Calculated properties

Formula; Space group; Case; Functional; Result
YNbO4; P-4m2; at 3 GPa; GGA-PBEsol; volumetric strain -1.619 %
InPSZn; R3m, No. 160; -; GGA-PBEsol; lowest ω_opt(Γ) (< 0 if imaginary) 59.66 cm-1
In3Se2S; Cm; -; PBE+D4; computed E_g (direct) 0.415 eV
ScY2AlN4; P4mm; on the lattice of ScIn2AlN4; DFT-LDA; computed bandgap energy 0.00 eV